compound, space group, case, theory, result
AgZnBi, "C2/m, #12", (010) plane strained biaxially by +2.4%, LDA, average DOS within approximately ±0.2 eV of the Fermi level 0.269 states/eV per atom
AsOF, P21, +1% biaxial strain in the (010) plane, AK13, hole effective mass mh* harmonically averaged over directions 2.183 m0